compound; symmetry; case; method; remark; result
Au₇In₆Sb₂(10-10) surface; P-3m1; 7.9 Å film; DFT (PBEsol); -; work function Φ 4.49 eV
Nb₅WC₃N₃; P3m1; -; optB88-vdW; -; DOS near EF (about ±0.4 eV) 0.384 states/eV per atom
Nb2Co2In; P4/mbm; (100) surface, 7.0 Å film; MS0; -; DOS near EF (about ±0.2 eV) 0.875 states/eV per atom
Y₂InSn₂(1 0 0) surface; P4/mbm; 3.9 Å film; DFT (PBEsol); -; work function Φ 4.39 eV
Mg2Cd4S3Se3; P3m1; neutral Se interstitial, 36-atom cell; r2SCAN+D4; -; "calculated maximum bandgap in the neighbourhood of the Fermi energy 0.860 eV; calculated E_LUMO − E_HOMO 0.860 eV"
Ca₂Ga₂O₅; Ima2; P_O defect (6-fold site), 1 in 20; r2SCAN+D4; -; "M_tot per cell 1 μ_B; highest spin moment of any atom 0.365 μ_B"
Ni₂Pd₄AgBi; P4/mmm; -; r2SCAN meta-GGA; -; "longitudinal sound velocity vl (polycrystalline) 4.109 km/s; transverse sound velocity vt of the polycrystalline aggregate 1.905 km/s; elastic-constant Debye temperature TD 257.1 K"
MgCdZn₈Te₁₀; P1; neutral Zn_Te defect (site 8 of 10), 40-atom cell, from the pure elements; TM; doubtful: it includes the strain energy of another functional's geometry; formation energy 3.65 eV
Ba2CaAl2P4; P-1; Sc substituting for Ca, 1 in 4; BLYP; doubtful: it includes the strain energy of another functional's geometry; substitution energy 0.53 eV
Zn₃Se₂Te; Imm2; I_Se defect, 1 in 10; DFT-LDA; doubtful: it includes the strain energy of another functional's geometry; substitution energy 1.54 eV
KH₃O₂; P2₁/c; neutral V_H defect (site 1 of 3), 24-atom cell, from the pure elements; DFT-LDA; doubtful: it includes the strain energy of another functional's geometry; formation energy 3.48 eV
Ba₂PdCu₃Sb₄; C222; Sn_Sb defect (site 2 of 3), 1 in 12; HSEsol; -; DOS near EF (about ±0.4 eV) 0.320 states/eV per atom